{"compound": "amorphous InGaZnO4 (cooled at 3 K/ps)", "system": "O atom (bonded to 1 In, 1 Ga and 1 Zn at 1.86 to 2.13 Å), defect-free, quenched sample 4", "method": "LAK on r2SCAN geometries", "remark": "such values missed their lab check; a learned potential made the glass; the sign means little, as η is near 1", "¹⁷O quadrupolar coupling constant C_Q [MHz]": 2.68}